First-principles data

According to r²SCAN, an Au-for-Ag substitution (next to 11 Ag and 1 Al) in Ag₆Al (C2/m) (on 1 of 24 sublattice sites) has a density of states within about 0.4 eV of the Fermi energy of 0.260 states/eV per atom. At the r²SCAN level, HfFe₅ (F4̄3m) shows an E_form of -0.1 eV atom⁻¹. At the PBEsol level, a (112̄0) slab of NiCuAl₃ (R3m) (6.9 Å slab) shows a WF of 4.3 eV. At the r²SCAN level, SiO₂ (R32) shows an a-axis lattice constant of 7.961 Å, a c-axis lattice parameter of 7.856 Å, a ρ of 2.082 g/cc, a nearest-neighbor distance averaged over all atoms of 1.614 Å and a shortest nearest-neighbor distance of 1.609 Å. As measured, SiO2 (phase not stated) has a density of 2.65 g/cm³ (crystalline). According to r²SCAN, Rb₂OsCl₄Br₂ (I4/mmm) has a density of states within about 0.2 eV of the Fermi energy of 0.461 states/eV per atom, a spin polarization P close to the Fermi level of -100 % and a highest spin moment of any atom of 1.539 μB. According to LDA, a Te-for-Se substitution (site 1 of 3) in Bi₃AsSe₃ (P2₁/m) (on 1 of 12 sublattice sites) (remark: doubtful: it includes the strain energy of another functional's geometry) has a ΔE_sub of 0.1 eV. At the HSE06 level, a (10-10) film of Nb4V2C3 (about 9 Å thick ({11-20} on the underlying hexagonal axes), with Hf for the outermost Nb) shows a theoretical bandgap energy of 0.0 eV. According to HSE06, neutral antisite Zr on the Al sublattice (next to 5 Al, 8 Cu and 1 Zr) in ZrCu₇Al₅ (Cm) (cell size N_atoms = 26) has a density of states within about 0.4 eV of the Fermi energy of 0.260 states/eV per atom. According to LDA, the (11-20) surface of LiLuTe2 (R-3m) (14.7 Å film) has an electron affinity χ of 4.0 eV. At the r²SCAN level, a S-for-O substitution in tetragonal scheelite BiVO₄ (6.25% S-doped) shows a c-axis lattice parameter of 12.15 Å, a mean distance between the dopant and the closest atom of 2.350 Å and a relative variation of the volume per atom of 9.197 %. According to PBEsol, a (100) film of SrPd4Si4 (about 8 Å thick (on the ordered crystal's own axes), with Pt for the outermost Pd) has a density of states within about 0.2 eV of the Fermi energy of 0.352 states/eV per atom. According to PBEsol, the (100) surface of LaAgSb2 (P4/nmm) (8.8 Å film) has a surface energy of 1.0 J/m^2. At the HSE03 level, ScGeBiTe4 (R3m) shows a theoretical smallest direct gap of 1.105 eV. At the r²SCAN level, a P-for-Se substitution (site 2 of 6) in a sheet of ScBi₂SbSe₆ (on 1 of 24 sublattice sites) (remark: doubtful) shows a WF of 6.0 eV. According to r2SCAN-L, Mo₂CoRh₃Cu₂ (C222) has a theoretical bandgap energy of 0.0 eV. According to HISS, La₂YSn (P4/mmm) has a density of states within about 0.4 eV of the Fermi energy of 0.946 states/eV per atom.